DFT results

## BaCd3Se4 (P63/mmc)
r²SCAN results
remark: doubtful
hole mass (harmonic mean over directions): 0.537 m_e

## Ru3LiSi2 (P4/mmm)
GGA-PBEsol results
volume: 12.2 Å³ per atom